Crystal & Symmetry & Case & Theory & Remark & Computed band gap [eV] \\
\hline
Ni4PdMnFe2 & P4/mmm & - & HSE & - & 0.0 \\
Ti2N2S & Cmc2_1 & uniaxial ε_[001] = +2%, ε_⊥ = 0 & GW (G0W0 from r²SCAN) & doubtful: the step to a band edge, which was taken from another method's bands, may not hold here & 2.7 \\
AlCrF6 & Fm-3m & - & r²SCAN & - & 2.9 \\
BeCuSe2 & I-42d & - & BEEF-vdW & - & 0.0 \\
Cu2PtFe & I-4m2 & - & PBEsol+SOC & - & 0.0 \\
Al2PSb & Pmc21 & - & HSE & - & 1.5 \\
ZrFeF6 & P4/mmm & P4/mmm-type order, 33% pairs of dissimilar atoms & v2-sregTM & - & 0.0 \\
LaYO3 & P-6m2 & -0.8% biaxial strain in the (0001) plane & r²SCAN & - & 2.2 \\
Sn2Rh3Ca & P6/mmm & - & HSE & - & 0.0 \\
Ti2HfGeO8 & Cmmm & in the HfSn2GeO8 lattice & DD-PBE0 & - & 3.1 \\
Ag4Ni & Immm & in the AuAg4 lattice & HSE & - & 0.0 \\
ordered GeSe0.25Te0.75 & Pmc2_1 & ε_biax = +3% in the (001) plane, all other strains zero & HSE03 & - & 0.7 \\
CuRbGe2 & P4_2/mmc & - & LC-ωPBE & - & 5.0 \\
ordered Cs1.5Na1.5P & P3m1 & - & PBEsol+D3(BJ) & - & 0.0 \\
In4AuIrCaSr & P1 & biaxial ε_∥ = -1%, (001) plane & GGA-PBEsol & - & 0.0 \\
TaNb2W4Cu & R-3m & - & GGA-PBEsol & - & 0.0 \\